DFT results

crystal & space group & case & theory & result \\
\hline
CdPt3O6 & Cmmm & gap: HSE06, wavelength: 193, period: 100, width: 30, height: 150 & Meep, on r2SCAN with the gap of HSE06 & extinction ratio of the wire-grid polarizer at 193 nm 31.2 dB; transmittance of the wire-grid polarizer at 193 nm 27 % \\
AgCu$_{7}$ & Pmmm, #47 & - & r²SCAN & magnetization M 0.0 Bohr magnetons per atom \\
FeTi2NbO8 & Amm2 & - & r2SCAN+U & formation enthalpy -2.9 eV/atom \\
Re7Ir & P-6m2 & - & r²SCAN & R(58.4 nm) from TDDFT 48.6 %; R(30.4 nm) from TDDFT 0.39 %; attenuation length at a wavelength of 58.4 nm from time-dependent DFT 3.9 nm; attenuation length at a wavelength of 30.4 nm from time-dependent DFT 31.3 nm \\
Ag3Zn2Ga & P-3m1 & - & r²SCAN & calculated density 9.14 g/cm3; energy relative to the most stable decomposition products 53 meV atom⁻¹; cohesive energy 2.39 eV/atom; N(E$_{F}$) 0.22 per eV per atom \\
Pt$_{6}$CaO$_{8}$(1 1 0) surface & Pm$\bar{3}$, #200 & - & r²SCAN & surface energy per unit area 1.8 J/m2 \\
ErCsO$_{2}$ & I$\bar{4}$2d, #122 & - & PBE0 & atomic volume 23 Å³ per atom \\
GaAlGeSiAs2 & P3m1 & - & r²SCAN & formation enthalpy -0.3 eV/atom \\
LaSi3O2 & P-3m1 & - & r²SCAN & atomic volume 18 Å³ per atom \\
WGd$_{6}$O$_{12}$ & R$\bar{3}$, #148 & - & r²SCAN & K$_{0}$ 150 GPa \\
ordered In$_{0.5}$Ga$_{0.375}$Al$_{0.125}$(1 0 0) surface & I4/mmm, #139 & - & r2SCAN+rVV10 & surface energy per unit area 0.6 J/m2 \\
Bi$_{2}$SnSb$_{2}$ & R$\bar{3}$m, #166 & - & r2SCAN+rVV10 & magnetization M 0.0 Bohr magnetons per atom \\
Li$_{2}$O$_{2}$ & C2/m, #12 & - & r²SCAN & magnetization M 0.0 Bohr magnetons per atom \\
Fe4B6O13 & I-42m & - & r2SCAN+U & lowest optic-mode frequency ω$_{opt}$,min 118 1/cm \\
AlCuSi$_{2}$As$_{4}$ & I$\bar{4}$, #82 & - & r²SCAN & calculated density 4.40 g/cm3; energy relative to the most stable decomposition products -7 meV atom⁻¹; cohesive energy 3.78 eV/atom \\
Sc3B3N & R-3m & - & PBEsol & theoretical bandgap energy 0.0 eV \\